Computed values

pristine monoclinic HfO<sub>2</sub>(001), surface Hf atom (bonded to 5 O, and to O of the adsorbate; 0.9 Å below the adsorbate-free surface's top heavy atom) beside intact adsorbed EtOH, adsorbed at an areal density of 0.95/nm² | r2SCAN ΔSCF on r2SCAN+rVV10 geometries (remark: its lab check passed, but had no case like this; the surface is metastable, as it has a lower form; at best metastable, as a reacted form is lower; less sure for a transition metal in a compound) | ΔBE(Hf 4f7/2) vs. the substrate peak: 0.11 eV | Hf 4f7/2 CLS in the initial-state approximation, relative to the substrate peak: -0.06 eV | final-state (screening) contribution to the Hf 4f7/2 binding energy shift from the substrate line: 0.17 eV